Simulation summary

With r2SCAN+rVV10, we obtain for orthorhombic ordered Cd0.6Zn0.4Se0.4Te0.6(1 0 0) surface (Imm2) (4.3 Å film) a surface energy of 0.35 J/m².
Calculations on rhombohedral FrICl2(10-10) surface (R-3m) (10.9 Å film) with DFT (r2SCAN) yield an electron affinity of 3.57 eV.
Calculations on the (110) surface of SrMgLaIn (P4mm) (8.4 Å film) with hybrid DFT (HSE06) yield a theoretical band gap of 0.00 eV.
With r2SCAN+D4, we obtain for a neutral S vacancy defect (site 2 of 4) in monoclinic ordered ZnS0.5Se0.5 (Pm) (32-atom cell, from the pure elements) (remark: doubtful: it includes the strain energy of another functional's geometry) a defect formation energy of 4.36 eV.
With HSEsol, we obtain for perovskite NaCoF3(1 0 0) surface (8.4 Å film) (remark: not the ground state) an ionization potential of 6.97 eV.
With SCAN+rVV10, we obtain for Cl substituting for O (next to 1 Ir and 1 W) in trigonal NbWIrO9 (P3) (1 in 27) a density of states within about 0.4 eV of the Fermi level of 0.319 states/eV per atom.
Calculations on Al substituting for Cd (site 1 of 6) in rhombohedral MgCd6Te7 (R3m) (1 in 18) with DFT (r2SCAN) yield a theoretical widest gap near the Fermi level of 1.007 eV and a theoretical gap between filled and empty levels of 0.000 eV.
With hybrid DFT (HSE06), we obtain for a neutral vanadium interstitial in orthorhombic VNbO4 (Pmma) (24-atom cell) a density of states within about 0.4 eV of the Fermi level of 0.111 states/eV per atom, a spin polarisation near the Fermi level of 17.94 %, a net spin moment of the cell of 11.8 μB and a largest spin moment on one atom of 2.256 μB.
With DFT (PBEsol), we obtain for a 2D sheet of ordered Hf0.5Ti0.5SSe (remark: doubtful) an ionization potential of 5.62 eV.
With hybrid DFT (HSE06), we obtain for tetragonal SrRh2Ga2(1 0 0) surface (P4/nmm) (4.3 Å film) a work function of 3.11 eV.
With DFT (PBEsol), we obtain for tetragonal Fr2SnI4 (I4/mmm) an energy of formation of -1.25 eV per atom.
Calculations on tetragonal VHfTaO6 (P42nm) with CHGNet 0.3.0 (machine-learned potential) yield an elastic constant C44 of 50.71 GPa, a Poisson's ratio (Hill average) of 0.360, a longitudinal speed of sound in a polycrystal of 5.924 km/s, a transverse speed of sound in a polycrystal of 2.769 km/s and an elastic Debye temperature of 406.4 K.